First-principles data

1. hydroxylated α-cristobalite SiO2(101) with 4.9 single silanols per nm², etch step H(g) → H (on its neighbour O), with none of the surface's bonds parted, though O-Si is stretched to 2.3 Å (the first reaction of H• near the Si-O back bond of (*O)2(*S)SiF; S in place of one of the site's O neighbours), 1.63 nm² surface cell: transition-state theory on RPBE//r2SCAN+rVV10 (remark: r2SCAN+rVV10 missed its lab check on barriers; another bond may react more easily; semilocal DFT tends to lower or remove radicals' barriers) log10 of the rate per vacant site in s⁻¹ for barrier crossing from the gas phase, 1 Torr and 25 °C -21.0, log10 of the rate per vacant site in s⁻¹ for barrier crossing from the gas phase, 1 Torr and 250 °C -9.8, log10 of the rate per vacant site in s⁻¹ for barrier crossing from the gas phase, 1 Torr and 600 °C -3.9
2. H-passivated Si(001)-2×1, reaction GeH3SiH3(g) + H* → SiH3* + GeH4(g) (exchange with a surface group; the molecule's Si atom gives one of its own H atoms to the leaving group, and takes the surface's) at a surface Si atom, 2.36 nm² supercell: transition-state theory on RPBE//r2SCAN+rVV10 (remark: not checked against measurements; a lower path may exist) base-10 logarithm of the forward reaction rate (s⁻¹ per vacant site) for the gaseous reactant at 1 Torr and 400 °C -12.5, base-10 logarithm of the forward reaction rate (s⁻¹ per vacant site) for the gaseous reactant at 1 Torr and 600 °C -9.0, base-10 logarithm of the forward reaction rate (s⁻¹ per vacant site) for the gaseous reactant at 1 Torr and 800 °C -6.7, base-10 logarithm of the forward reaction rate (s⁻¹ per vacant site) for the gaseous reactant at 1 Torr and 1000 °C -5.2